Calculations on C on As's site next to Ga on As's site in zinc-blende GaAs in F-43m (charge -1, atom: C with 4 Ga at 2.00 to 2.07 Å, part of the defect) with HSE06 ΔSCF on r2SCAN geometries (remark: such values missed their lab check; one k-point can split like atoms by about 0.3 eV) yield a core-level C 1s binding-energy shift (relative to C on As's site at charge -1) of 0.15 eV.

Calculations on a germanium–carbon defect pair ($\mathrm{Ge_{C}}$–$\mathrm{C_{i}}$) in cubic diamond (carbon) (ground-state configuration in each charge state) with HSE06 hybrid DFT (remark: the spin is unsure) yield a transition level above valence band (+1/0) of 0.93 eV, a pressure coefficient of the transition level's height above the valence band (+1/0) of 1 meV/GPa and a pressure coefficient of the transition level's depth below the conduction band (+1/0) of 4 meV/GPa.

Calculations on the band of the bend of OH bonded to Ga and In (mixed with the W-F stretch of F bonded to W; the 4th highest in wavenumber of 4 such; one mode per cell) at the reacting site after the step O-H* + O-WF5* → (O)2WF4* + HF (earlier: WF6 binds at O-H and loses F as HF) on InGaZnO$_{4}$ (amorphous, surface OH: 6.9 nm⁻²) (cell area 1.2 nm²) with rev-vdW-DF2 (remark: such values missed their lab check in r2SCAN+rVV10; one small patch, and a learned potential made the glass; the product may have lower forms) yield a harmonic wavenumber of 578 cm-1.

With transition-state theory on rev-vdW-DF2//r2SCAN+rVV10, we obtain for the etch step *PH2 + *PH → *P + PH3(g) (PH3 forming from PH2 and a neighbouring PH; once the site has reacted with 3 HF) on uncovered GaP (110) crystal face (1.25 nm² surface cell) (remark: not checked against measurements; the initial surface may have a lower form; the products lie above the transition state) a log10 of the rate constant of crossing the barrier in s⁻¹ (25 °C) of 2.3, a log10 of the rate constant of crossing the barrier in s⁻¹ (250 °C) of 6.9 and a log10 of the rate constant of crossing the barrier in s⁻¹ (600 °C) of 9.4.

Calculations on Y on Al's site next to Zr on Al's site in wurtzite AlN in P63mc (charge -1, spin 1, about Cs symmetry, nucleus: Al with 4 N at 1.80 to 1.92 Å, 3.23 Å from the atom with the most spin, mean of 2 alike) with PBEsol on HSE06 geometries (remark: sensitive to the k-mesh) yield a quadrupole coupling eQVzz/h of ²⁷Al of -4.38 MHz and a net spin on the atom (in its Voronoi cell) of 0.014 electrons.

With r2SCAN meta-GGA, we obtain for an aluminum–zirconium defect pair ($\mathrm{Al_{Y}}$–$\mathrm{Zr_{Y}}$) in C-type yttria (charge +1, C1 symmetry, local vibrational mode: the highest of 2 found about its light atoms, mainly a stretch of O-Al) (remark: its lab check passed, but had no case like this; the structure may be metastable in r2SCAN) a harmonic wavenumber of 679 cm-1.

Calculations on cleavage of the Si-Si linkage in the Si cluster model SiH$_{3}$-SiH$_{3}$ by aqueous F⁻ (associative path, 1 extra explicit water, 1 M etchant) with ωB97M-V/C-PCM//B3LYP-D4 (remark: this method missed its lab check; the change with temperature is unreliable; rough, as its top isn't a saddle; with so few waters the barrier may be far off) yield a log10 of the Eyring rate per bond in s⁻¹ (80 °C, 1 mol/L of etchant) of 5.6.

With RPBE//rev-vdW-DF2, we obtain for the reaction MoO2(acac)2* → MoO(acac)2* + O* on Mo(110) precovered with 4.6 H per nm² (1.75 nm² cell, acac: acetylacetonate) an energy of the transition state relative to the gas-phase reactant of -2.35 eV.

With G0W0@ωB97X-D3(BJ)//ωB97X-D3(BJ), we obtain for gaseous BMe3(NCMe) (name: (acetonitrile)trimethylboron) a binding energy of occupied level 1 (counted from the highest, with levels of like energy grouped) of 9.6 eV, a binding energy of occupied level 2 (counted from the highest, with levels of like energy grouped) of 11.7 eV, a binding energy of occupied level 3 (counted from the highest, with levels of like energy grouped) of 12.3 eV, a binding energy of occupied level 4 (counted from the highest, with levels of like energy grouped) of 13.2 eV, a binding energy of occupied level 5 (counted from the highest, with levels of like energy grouped) of 13.8 eV and a binding energy of occupied level 6 (counted from the highest, with levels of like energy grouped) of 14.2 eV.

Calculations on S bound to the Mo vacancy in dimolybdenum carbide in Pbcn with r2SCAN+rVV10 on rescaled r2SCAN geometries (remark: not checked against measurements; the lowest interstitial has a host atom off its site, which may take a high barrier to reach; in the undisturbed crystal it would dissolve less, bind to vacancies more strongly and perhaps move faster) yield a log10 of the vacancies per host atom needed to trap half of the S (100 °C) of -40.7, a log10 of the vacancies per host atom needed to trap half of the S (400 °C) of -22.7 and a log10 of the vacancies per host atom needed to trap half of the S (800 °C) of -14.3.

Calculations on Mg on Hf's site next to Si on Hf's site in HfO2 in Pca21 (charge -1, spin 1/2, about C1 symmetry, nucleus: Hf with 7 O at 2.09 to 2.22 Å, 3.58 Å from the atom with the most spin) with PBEsol on HSE06 geometries (remark: this charge is never the stable one; the electron may be partly the host's own; the isotropic part lacks core polarization) yield an isotropic ¹⁷⁷Hf hyperfine coupling a of -8.75 MHz and an axial ¹⁷⁷Hf hyperfine coupling b (A∥ = a + 2b) of 0.23 MHz.

With r2SCAN meta-GGA, we obtain for an extra Zr atom in amorphous W36Si14N50 (relaxed from the largest voids, mean over sites) (remark: a learned potential made the glass) a Bader charge of Zr (at rest) of 2.14 e, a Bader volume of Zr (at rest) of 12.8 Å³, a magnetic moment of Zr (at rest) of 0 μB and a distance from Zr to its nearest atom (at rest) of 2.11 Å.

Calculations on an O atom (bonded to 3 In and 1 Zn; 3.39 Å from the defect) at an O vacancy (charge 0; the missing O was bonded to 2 In and 1 Ga; nearest metals In at 1.5 Å, In at 2.0 Å, Ga at 2.1 Å, Ga at 3.2 Å and Zn at 3.4 Å) in amorphous In-Ga-Zn oxide (In:Ga:Zn = 2:1:2) with HSE06 on r2SCAN geometries (remark: such values missed their lab check; a learned potential made the glass) yield a quadrupole coupling C_Q of ¹⁷O of -2.04 MHz.

With HSE06 hybrid DFT, we obtain for tantalum at the scandium position ($\mathrm{Ta_{Sc}}$) in cubic scandia (Wyckoff 24d, CN = 6 (O), d$_{avg}$ = 2.12 Å) a distance from the Ta atom to its nearest neighbour, O (charge -1) of 1.97 Å, a displacement of the Ta atom from the lattice site (charge -1) of 0.41 Å, a distance from the Ta atom to its nearest neighbour, O (charge -2) of 2.04 Å and a displacement of the Ta atom from the lattice site (charge -2) of 0.48 Å.

With PBEsol on r2SCAN geometries, we obtain for an extra Re atom in amorphous Mo2C (relaxed from the largest voids, mean over sites) (remark: the same calculation in r2SCAN missed its lab check; a learned potential made the glass; other atoms move most in some hops; single hops understate the barrier to diffusion) a barrier of the easiest single hop of 2.17 eV and a solution energy at the easiest hop's saddle (against bulk Re) of 3.37 eV.

With rev-vdW-DF2 + harmonic transition-state theory, we obtain for inward transport of atomic phosphorus at the silicon-terminated (112) facet of MoSi$_{2}$ in its tetragonal form (1.2 × 10¹⁴ P atoms/cm², from the preferred adsorption site to the preferred site up to 2.15 Å below the surface) (remark: not checked against measurements; the saddle leads to a state with a displaced host atom) a log10 of the rate constant in s⁻¹ (200 °C) of -33.5, a log10 of the rate constant in s⁻¹ (300 °C) of -25.4 and a log10 of the rate constant in s⁻¹ (400 °C) of -19.8.